First-principles data

VPd (P4/mmm), (110) facet, film thickness 7.5 Å by PBEsol+SOC → density of electronic states g(E) within roughly 0.2 eV on either side of the Fermi level 1.320 states/eV per atom, maximum spin magnetic moment on a single atom 1.445 Bohr magnetons, maximum magnitude of the site-projected orbital moment 0.021 Bohr magnetons
SrPd5Bi2 (Immm) by mTASK → density of electronic states g(E) within roughly 0.2 eV on either side of the Fermi level 0.418 states/eV per atom
Nb3WMo2, (001) film, about 14 Å thick ({110} on the underlying cubic axes) by r2SCAN → density of electronic states g(E) within roughly 0.2 eV on either side of the Fermi level 0.812 states/eV per atom
Ba4CaZn, thin (101)-oriented layer, approximately 8 Å thick, indexed in the ordered unit cell, with Sr on the outermost Ba sites by PBEsol → density of electronic states g(E) within roughly 0.2 eV on either side of the Fermi level 1.674 states/eV per atom
MoRu6, (001) film, about 12 Å thick ({210} on the underlying cubic axes), with Ni for the outermost Ru by PBEsol → density of electronic states g(E) within roughly 0.2 eV on either side of the Fermi level 1.087 states/eV per atom
Sc6IrAs2 (P-62m), (10-10) facet, film thickness 12.6 Å by r²SCAN+D3(BJ)-ATM+SOC → density of electronic states g(E) within roughly 0.2 eV on either side of the Fermi level 1.022 states/eV per atom
WCoPt2 (I4/mmm), (100) surface, 7.5 Å film by HSE06 → density of electronic states g(E) within roughly 0.2 eV on either side of the Fermi level 0.359 states/eV per atom, spin polarization around the Fermi energy -21.08 %, maximum spin magnetic moment on a single atom 2.106 Bohr magnetons
NbNi2 (I4/mmm), (001) facet, film thickness 15.6 Å by r²SCAN+rVV10 (remark: doubtful: the average over energy may be far from the value at the Fermi level itself, and can even change the other way) → density of electronic states g(E) within roughly 0.2 eV on either side of the Fermi level 0.683 states/eV per atom
CuClI (P-1), (100) facet, film thickness 8.1 Å by LDA → density of electronic states g(E) within roughly 0.2 eV on either side of the Fermi level 1.157 states/eV per atom
MnFe (R-3m), (11-20) facet, film thickness 6.1 Å by PBEsol (remark: doubtful: the cells may be in different spin or electronic states, so their differences needn't come from the stated change) → density of electronic states g(E) within roughly 0.2 eV on either side of the Fermi level 1.256 states/eV per atom, spin polarization around the Fermi energy -6.72 %, maximum spin magnetic moment on a single atom 2.827 Bohr magnetons
LaSn (Cmcm), (001) surface, 6.6 Å film by TM → density of electronic states g(E) within roughly 0.2 eV on either side of the Fermi level 1.301 states/eV per atom
LaIrZn (P-6m2), (11-20) surface, 10.8 Å film by HSEsol → density of electronic states g(E) within roughly 0.2 eV on either side of the Fermi level 0.383 states/eV per atom